Computed values

wurtzite beryllium oxide [P63mc, hexagonal], B_Be-H_i associate, C1-symmetric defect with net charge -4 by RPBE at r2SCAN's lattice (remark: the structure may be metastable in r2SCAN) -> d(B–H) at the defect 1.163 Å